Computed values

Calculations on p-type transport in sodalite-type WAl₆Sr₄O₁₆ in I4̄3m, cubic with r²SCAN + spin-orbit coupling yield a Seebeck coefficient at room temperature and a carrier concentration of 1e+18 cm⁻³ of 581 uV/K, a Seebeck coefficient at room temperature and a carrier concentration of 1e+19 cm⁻³ of 384 uV/K, a Seebeck coefficient at room temperature and a carrier concentration of 1e+20 cm⁻³ of 196 uV/K and a Seebeck coefficient at room temperature and a carrier concentration of 1e+21 cm⁻³ of 60 uV/K.
Calculations on holes in Li3AuO3 in P42/mnm with r²SCAN + spin-orbit coupling yield a Seebeck coefficient at room temperature and a carrier concentration of 1e+18 cm⁻³ of 665 uV/K, a Seebeck coefficient at room temperature and a carrier concentration of 1e+19 cm⁻³ of 466 uV/K, a Seebeck coefficient at room temperature and a carrier concentration of 1e+20 cm⁻³ of 271 uV/K and a Seebeck coefficient at room temperature and a carrier concentration of 1e+21 cm⁻³ of 95 uV/K.
With HSE06 + spin-orbit coupling, we obtain for holes in BiAsTeSe2 in R3m a Seebeck coefficient at room temperature and a carrier concentration of 1e+18 cm⁻³ of 333 uV/K, a Seebeck coefficient at room temperature and a carrier concentration of 1e+19 cm⁻³ of 203 uV/K, a Seebeck coefficient at room temperature and a carrier concentration of 1e+20 cm⁻³ of 140 uV/K and a Seebeck coefficient at room temperature and a carrier concentration of 1e+21 cm⁻³ of 40 uV/K.
Calculations on p-type transport in monoclinic CuBiSrSe₃ in P2₁/m, monoclinic with r²SCAN + spin-orbit coupling (remark: The undoped crystal's own electrons and holes change the coefficient by 10 μV/K or more up to 10¹⁸ per cm³ at 300 K, up to 10¹⁹ at 600 K and up to 10²⁰ at 900 K, and the second set's often at heavier doping and lower temperature too. Those values, of which some even have their sign reversed, hang on the gap, and on giving electrons and holes the same relaxation time. r2SCAN usually makes a gap too narrow. HSE06 gives these bands a gap of 0.93 eV) yield a Seebeck coefficient at room temperature and a carrier concentration of 1e+18 cm⁻³ of 600 uV/K, a Seebeck coefficient at room temperature and a carrier concentration of 1e+19 cm⁻³ of 434 uV/K, a Seebeck coefficient at room temperature and a carrier concentration of 1e+20 cm⁻³ of 234 uV/K and a Seebeck coefficient at room temperature and a carrier concentration of 1e+21 cm⁻³ of 21 uV/K.
Calculations on p-type transport in rhombohedral CaSrS₂ in R3̄m, rhombohedral with r²SCAN + spin-orbit coupling yield a Seebeck coefficient at room temperature and a carrier concentration of 1e+18 cm⁻³ of 532 uV/K, a Seebeck coefficient at room temperature and a carrier concentration of 1e+19 cm⁻³ of 337 uV/K, a Seebeck coefficient at room temperature and a carrier concentration of 1e+20 cm⁻³ of 164 uV/K and a Seebeck coefficient at room temperature and a carrier concentration of 1e+21 cm⁻³ of 62 uV/K.
Calculations on free carriers (electrons) in orthorhombic HfAlCuS₄ in Imma, orthorhombic with r²SCAN + spin-orbit coupling (remark: The undoped crystal's own electrons and holes change the coefficient by 10 μV/K or more up to 10¹⁸ per cm³ at 600 K and up to 10¹⁹ at 900 K, and the second set's often at heavier doping and lower temperature too. Those values hang on the gap, and on giving electrons and holes the same relaxation time. r2SCAN usually makes a gap too narrow. HSE06 gives these bands a gap of 1.08 eV) yield a Seebeck coefficient at room temperature and a carrier concentration of 1e+18 cm⁻³ of -328 uV/K, a Seebeck coefficient at room temperature and a carrier concentration of 1e+19 cm⁻³ of -151 uV/K and a Seebeck coefficient at room temperature and a carrier concentration of 1e+20 cm⁻³ of -49 uV/K.
With HSE06 + spin-orbit coupling, we obtain for free carriers (electrons) in tetragonal BiCa₂Ba₂PO in I4mm, tetragonal a Seebeck coefficient at room temperature and a carrier concentration of 1e+18 cm⁻³ of -323 uV/K, a Seebeck coefficient at room temperature and a carrier concentration of 1e+19 cm⁻³ of -147 uV/K and a Seebeck coefficient at room temperature and a carrier concentration of 1e+20 cm⁻³ of -48 uV/K.
Calculations on p-type transport in tetragonal CuBS₂ in I4̄2d, tetragonal with r²SCAN + spin-orbit coupling yield a Seebeck coefficient at room temperature and a carrier concentration of 1e+18 cm⁻³ of 523 uV/K, a Seebeck coefficient at room temperature and a carrier concentration of 1e+19 cm⁻³ of 332 uV/K, a Seebeck coefficient at room temperature and a carrier concentration of 1e+20 cm⁻³ of 184 uV/K and a Seebeck coefficient at room temperature and a carrier concentration of 1e+21 cm⁻³ of 112 uV/K.
Calculations on holes in CaPd2F6 in C2/c with HSE06 + spin-orbit coupling yield a Seebeck coefficient at room temperature and a carrier concentration of 1e+18 cm⁻³ of 659 uV/K, a Seebeck coefficient at room temperature and a carrier concentration of 1e+19 cm⁻³ of 460 uV/K, a Seebeck coefficient at room temperature and a carrier concentration of 1e+20 cm⁻³ of 262 uV/K and a Seebeck coefficient at room temperature and a carrier concentration of 1e+21 cm⁻³ of 76 uV/K.
With HSE06 + spin-orbit coupling, we obtain for holes in K2ZnTe2 in Ibam a Seebeck coefficient at room temperature and a carrier concentration of 1e+18 cm⁻³ of 571 uV/K, a Seebeck coefficient at room temperature and a carrier concentration of 1e+19 cm⁻³ of 374 uV/K, a Seebeck coefficient at room temperature and a carrier concentration of 1e+20 cm⁻³ of 192 uV/K and a Seebeck coefficient at room temperature and a carrier concentration of 1e+21 cm⁻³ of 62 uV/K.
With r²SCAN + spin-orbit coupling, we obtain for free carriers (electrons) in tetragonal Bi₂SmO₄I in P4/mmm, tetragonal a Seebeck coefficient at room temperature and a carrier concentration of 1e+18 cm⁻³ of -332 uV/K, a Seebeck coefficient at room temperature and a carrier concentration of 1e+19 cm⁻³ of -151 uV/K and a Seebeck coefficient at room temperature and a carrier concentration of 1e+20 cm⁻³ of -42 uV/K.
Calculations on holes in Sr2AlSbO6 in Fm-3m with r²SCAN + spin-orbit coupling yield a Seebeck coefficient at room temperature and a carrier concentration of 1e+18 cm⁻³ of 705 uV/K, a Seebeck coefficient at room temperature and a carrier concentration of 1e+19 cm⁻³ of 507 uV/K, a Seebeck coefficient at room temperature and a carrier concentration of 1e+20 cm⁻³ of 312 uV/K and a Seebeck coefficient at room temperature and a carrier concentration of 1e+21 cm⁻³ of 138 uV/K.
Calculations on free carriers (electrons) in monoclinic TiNa₂O₃ in C2/c, monoclinic with r²SCAN + spin-orbit coupling yield a Seebeck coefficient at room temperature and a carrier concentration of 1e+18 cm⁻³ of -671 uV/K, a Seebeck coefficient at room temperature and a carrier concentration of 1e+19 cm⁻³ of -473 uV/K, a Seebeck coefficient at room temperature and a carrier concentration of 1e+20 cm⁻³ of -279 uV/K and a Seebeck coefficient at room temperature and a carrier concentration of 1e+21 cm⁻³ of -114 uV/K.
With r²SCAN + spin-orbit coupling, we obtain for p-type transport in monoclinic TaSrF₇ in P2₁/m, monoclinic (remark: The holes are so heavy that they may hop rather than move in bands, which the calculation assumes) a Seebeck coefficient at room temperature and a carrier concentration of 1e+18 cm⁻³ of 709 uV/K, a Seebeck coefficient at room temperature and a carrier concentration of 1e+19 cm⁻³ of 511 uV/K, a Seebeck coefficient at room temperature and a carrier concentration of 1e+20 cm⁻³ of 316 uV/K and a Seebeck coefficient at room temperature and a carrier concentration of 1e+21 cm⁻³ of 148 uV/K.
Calculations on free carriers (electrons) in orthorhombic PbZrO₃ (lead zirconate) in Amm2, orthorhombic with HSE06 + spin-orbit coupling yield a Seebeck coefficient at room temperature and a carrier concentration of 1e+18 cm⁻³ of -438 uV/K, a Seebeck coefficient at room temperature and a carrier concentration of 1e+19 cm⁻³ of -244 uV/K, a Seebeck coefficient at room temperature and a carrier concentration of 1e+20 cm⁻³ of -84 uV/K and a Seebeck coefficient at room temperature and a carrier concentration of 1e+21 cm⁻³ of -22 uV/K.
With r²SCAN + spin-orbit coupling, we obtain for free carriers (electrons) in triclinic La₂B₄O₉ in P1̄, triclinic (remark: The electrons are so heavy that they may hop rather than move in bands, which the calculation assumes) a Seebeck coefficient at room temperature and a carrier concentration of 1e+18 cm⁻³ of -785 uV/K, a Seebeck coefficient at room temperature and a carrier concentration of 1e+19 cm⁻³ of -587 uV/K, a Seebeck coefficient at room temperature and a carrier concentration of 1e+20 cm⁻³ of -388 uV/K and a Seebeck coefficient at room temperature and a carrier concentration of 1e+21 cm⁻³ of -185 uV/K.
Calculations on free carriers (electrons) in tetragonal Be₃ZnO₄ in I4̄2m, tetragonal with r²SCAN + spin-orbit coupling yield a Seebeck coefficient at room temperature and a carrier concentration of 1e+18 cm⁻³ of -390 uV/K, a Seebeck coefficient at room temperature and a carrier concentration of 1e+19 cm⁻³ of -201 uV/K and a Seebeck coefficient at room temperature and a carrier concentration of 1e+20 cm⁻³ of -62 uV/K.
With r²SCAN + spin-orbit coupling, we obtain for free carriers (electrons) in orthorhombic Sn₃Ti₂O₁₀ in Cmm2, orthorhombic a Seebeck coefficient at room temperature and a carrier concentration of 1e+18 cm⁻³ of -542 uV/K, a Seebeck coefficient at room temperature and a carrier concentration of 1e+19 cm⁻³ of -345 uV/K, a Seebeck coefficient at room temperature and a carrier concentration of 1e+20 cm⁻³ of -159 uV/K and a Seebeck coefficient at room temperature and a carrier concentration of 1e+21 cm⁻³ of -39 uV/K.
With HSE06 + spin-orbit coupling, we obtain for p-type transport in orthorhombic silicon disulfide in Ibam, orthorhombic a Seebeck coefficient at room temperature and a carrier concentration of 1e+18 cm⁻³ of 636 uV/K, a Seebeck coefficient at room temperature and a carrier concentration of 1e+19 cm⁻³ of 438 uV/K, a Seebeck coefficient at room temperature and a carrier concentration of 1e+20 cm⁻³ of 245 uV/K and a Seebeck coefficient at room temperature and a carrier concentration of 1e+21 cm⁻³ of 76 uV/K.
With r²SCAN + spin-orbit coupling, we obtain for p-type transport in orthorhombic Bi₂ZnCaSr in Cmc2₁, orthorhombic (remark: The undoped crystal's own electrons and holes change the coefficient by 10 μV/K or more up to 10¹⁹ per cm³ at 300 K, up to 10²⁰ at 600 K and up to 10²⁰ at 900 K, and the second set's often at heavier doping and lower temperature too. Those values, of which some even have their sign reversed, hang on the overlap, and on giving electrons and holes the same relaxation time. r2SCAN can close a real gap. HSE06 gives these bands no gap) a Seebeck coefficient at room temperature and a carrier concentration of 1e+18 cm⁻³ of -8 uV/K, a Seebeck coefficient at room temperature and a carrier concentration of 1e+19 cm⁻³ of -1 uV/K, a Seebeck coefficient at room temperature and a carrier concentration of 1e+20 cm⁻³ of 44 uV/K and a Seebeck coefficient at room temperature and a carrier concentration of 1e+21 cm⁻³ of 16 uV/K.
With HSE06 + spin-orbit coupling, we obtain for p-type transport in trigonal AgCuB₂F₈ in P3̄m1, trigonal (remark: The holes are so heavy that they may hop rather than move in bands, which the calculation assumes) a Seebeck coefficient at room temperature and a carrier concentration of 1e+18 cm⁻³ of 859 uV/K, a Seebeck coefficient at room temperature and a carrier concentration of 1e+19 cm⁻³ of 660 uV/K, a Seebeck coefficient at room temperature and a carrier concentration of 1e+20 cm⁻³ of 462 uV/K and a Seebeck coefficient at room temperature and a carrier concentration of 1e+21 cm⁻³ of 260 uV/K.
Calculations on p-type transport in diopside-type MgCaGe₂O₆ with r²SCAN + spin-orbit coupling yield a Seebeck coefficient at room temperature and a carrier concentration of 1e+18 cm⁻³ of 664 uV/K, a Seebeck coefficient at room temperature and a carrier concentration of 1e+19 cm⁻³ of 466 uV/K, a Seebeck coefficient at room temperature and a carrier concentration of 1e+20 cm⁻³ of 273 uV/K and a Seebeck coefficient at room temperature and a carrier concentration of 1e+21 cm⁻³ of 115 uV/K.
With r²SCAN + spin-orbit coupling, we obtain for electrons in HfTiO4 in I41md a Seebeck coefficient at room temperature and a carrier concentration of 1e+18 cm⁻³ of -784 uV/K, a Seebeck coefficient at room temperature and a carrier concentration of 1e+19 cm⁻³ of -586 uV/K, a Seebeck coefficient at room temperature and a carrier concentration of 1e+20 cm⁻³ of -389 uV/K and a Seebeck coefficient at room temperature and a carrier concentration of 1e+21 cm⁻³ of -199 uV/K.
Calculations on p-type transport in cubic Pd₃CaO₄ in Pm3̄n, cubic with r²SCAN + spin-orbit coupling (remark: The undoped crystal's own electrons and holes change the coefficient by 10 μV/K or more up to 10²⁰ per cm³ at 300 K, up to 10²¹ at 600 K and up to 10²¹ at 900 K, and the second set's often at heavier doping and lower temperature too. Those values, of which some even have their sign reversed, hang on the overlap, and on giving electrons and holes the same relaxation time. r2SCAN can close a real gap) yield a Seebeck coefficient at room temperature and a carrier concentration of 1e+18 cm⁻³ of -9 uV/K, a Seebeck coefficient at room temperature and a carrier concentration of 1e+19 cm⁻³ of -7 uV/K, a Seebeck coefficient at room temperature and a carrier concentration of 1e+20 cm⁻³ of 18 uV/K and a Seebeck coefficient at room temperature and a carrier concentration of 1e+21 cm⁻³ of 71 uV/K.